Simulation summary

Crystal	Symmetry	System	Functional	Result
tetragonal Si₂CGe	P4̄m2, tetragonal	neutral silicon antisite on the germanium site (SiGe), -1% biaxial strain in the (001) plane of the ordered structure, 32-atom supercell	DFT (PBEsol)	near-Fermi-level density of states (DOS, window half-width ≈ 0.4 eV) 0.200 states/eV per atom
rhombohedral In₂SeS	R3m, rhombohedral	freestanding sheet, N = 4 layers	rVV10	CBM effective mass 0.16 m_0